CaPt2Au10 (#69) was studied in DFT (r2SCAN), where its interband ε2 averaged over 800–2500 nm equals 33.
La2CuZn4Si3 (#115) was studied in DFT (r2SCAN), where its interband ε2 averaged over 800–2500 nm equals 30.
Within DFT (r2SCAN), La2Sc2Pt2O (#139) is found to have an interband ε2 averaged over 800–2500 nm of 29.
Within DFT (r2SCAN), Ca4InSi3 (#25) is found to have an interband ε2 averaged over 800–2500 nm of 8.3.